Calculations on Mg2ZnO3 in P-3m1 (-1% uniaxial strain along [0001]) with PBE yield an atomic volume of 9.8 Å³ per atom.